First-principles data

We ran r2SCAN meta-GGA on CsSrH3 in Pm-3m and found that its net magnetic moment μ is 0.0 μ_B/atom.